{"compound": "the gas-phase insertion Zn(CH3)2 + SiF2 → Zn(SiF2CH3)(CH3)", "method": "transition-state theory with Eckart tunneling on r2SCAN-D4//ωB97X-D3(BJ)", "remark": "the same calculation in ωB97M-V missed its lab check on rates; may be far slower at low pressure", "log10 of the bimolecular rate constant in cm³/(molecule·s) at 100 °C (high-pressure limit)": -11.3, "log10 of the bimolecular rate constant in cm³/(molecule·s) at 200 °C (high-pressure limit)": -11.8, "log10 of the bimolecular rate constant in cm³/(molecule·s) at 300 °C (high-pressure limit)": -12.2, "log10 of the bimolecular rate constant in cm³/(molecule·s) at 400 °C (high-pressure limit)": -12.4}
{"compound": "wurtzite AlN", "space_group": "P63mc", "system": "Be on Al's site next to a vacancy of Al, net spin 1 μB at charge +1 and 0 μB at charge 0, in a metastable form at charge +1", "method": "DD-r2SCAN", "remark": "the same atoms are lower as another defect; may be a broken-symmetry spin state; the spin is unsure; such values missed their lab check", "spectral width of the emission at T = 0 K (e⁻ capture, initial q = +1) [eV]": 0.49}
{"compound": "CH3CN* → CH2CN* + H* on the Si-terminated CoSi2(111) surface", "method": "optB88-vdW//rev-vdW-DF2", "remark": "not checked against measurements", "reaction energy with each species adsorbed separately [eV]": 0.60}
{"compound": "hydroxylated monoclinic ZrO2(-111), with 4.5 bridging OH per nm²", "system": "HfCl4 adsorbed on a full inhibitor layer of butylphosphonic acid (bound by BuPO3H2 + OH* → PC4H10O3* + H2O; 4.5 per nm²), less one molecule per cell,, 1.33 nm² cell", "method": "optB88-vdW//r2SCAN+rVV10", "remark": "not checked against measurements; a better pose may have been missed; includes a rearrangement of the surface; the reference layer relaxed to a lower form", "adsorption energy for molecular (undissociated) adsorption, negative if favorable [eV]": -0.72}
{"compound": "gas-phase reaction between WO2Cl2 and SiH2 yielding the insertion product WO2(SiH2Cl)Cl", "method": "ωB97X-D3(BJ)", "Hirshfeld charge on W in the product [e]": 0.67, "Hirshfeld charge on Si in the product [e]": 0.25}
{"compound": "Zn-Zr co-doped wurtzite GaN with 8.33% Zn and 8.33% Zr on the cation sites", "system": "(0001)-oriented film at -2% biaxial strain, single Ga40Zn4Zr4N48 special quasirandom structure", "method": "GGA-PBEsol", "remark": "not checked against measurements", "static dielectric constant in the c-plane, strain-clamped": 10.60, "static dielectric constant along c at fixed strain": 12.83}
{"compound": "amorphous In-Ga-Zn oxide (In:Ga:Zn = 4:2:3)", "system": "O atom (bonded to 3 In and 1 Zn; 3.40 Å from the defect) at an O vacancy (charge +2; the missing O was bonded to 1 In, 1 Ga and 2 Zn; nearest metals Zn at 2.3 Å, Zn at 2.3 Å, Ga at 2.9 Å, Ga at 3.2 Å and In at 3.7 Å)", "method": "HSE06 on r2SCAN geometries", "remark": "such values missed their lab check; a learned potential made the glass; includes a lasting rearrangement of the glass; the sign means little, as η is near 1", "oxygen-17 quadrupolar coupling C_Q [MHz]": 2.61}
{"compound": "clean C54-TiSi2(001) surface", "system": "MoO2Cl2 adsorbed on a full inhibitor layer of butanal (bound by butanal → C4H7O* + H*; 3.8 per nm²), less one molecule per cell,, 1.57 nm² supercell, gas pressure 10 Pa", "method": "transition-state theory on optB88-vdW//r2SCAN+rVV10", "remark": "not checked against measurements; the slab has a lower form; with estimated vibrations", "base-10 logarithm of the equilibrium fractional coverage of the intact adsorbate at 400 °C, without reactions": 0.0}
{"compound": "pair of neutral Sc and Rb atoms in vacuum", "system": "lowest-energy electronic solution found, vs. two non-interacting atoms", "method": "scalar-relativistic ωB97M-V", "remark": "not checked against measurements", "interaction energy at a separation of 1.2 Å [eV]": 65.19, "interaction energy at a separation of 1.3 Å [eV]": 45.53, "interaction energy at a separation of 1.4 Å [eV]": 32.09, "interaction energy at a separation of 1.5 Å [eV]": 22.76, "interaction energy at a separation of 1.6 Å [eV]": 16.14, "interaction energy at a separation of 1.8 Å [eV]": 8.189}
{"compound": "polar o-ZrO2 with 12.5% of the cations replaced by La and 3.12% of the O sites left vacant as compensation", "system": "single-domain (001) epitaxial film at 0% in-plane biaxial strain, single Zr28La4O62 SQS, 1 ∥ long axis, 3 ∥ polarization defined relative to the fluorite phase", "method": "r²SCAN", "remark": "not checked against measurements; the polar phase is strongly distorted", "clamped-film piezoelectric coefficient d33,f along the film normal [pm/V]": -1.03}
{"compound": "the gas-phase reaction PH2Br → PH + HBr", "method": "ωB97M-V", "remark": "not checked against measurements; the products need a change of spin", "enthalpy of activation at 298 K (one step) [kJ/mol]": 289.8, "one-step free-energy barrier, ΔG‡, at T = 298 K and p = 1 bar [kJ/mol]": 285, "one-step free-energy barrier, ΔG‡, at T = 500 K and p = 1 bar [kJ/mol]": 281, "one-step free-energy barrier, ΔG‡, at T = 700 K and p = 1 bar [kJ/mol]": 278, "single-step entropy of the transition state relative to the reactants at 298 K and 1 bar [J/(mol K)]": 17}
{"compound": "amorphous indium gallium zinc oxide with an atomic ratio of In:Ga:Zn = 4:1:1", "system": "O atom (bonded to 3 In and 1 Ga; 3.12 Å from the defect) at an O vacancy holding two H (charge +2; as one H on metal and a hydroxyl; the missing O was bonded to 3 In and 1 Ga; nearest metals In at 2.2 Å, In at 2.2 Å, In at 2.3 Å, Ga at 2.4 Å and In at 3.1 Å)", "method": "r²SCAN", "remark": "such values missed their lab check; a learned potential made the glass", "oxygen-17 quadrupolar coupling C_Q [MHz]": -1.81, "asymmetry parameter of the nuclear quadrupole interaction": 0.61}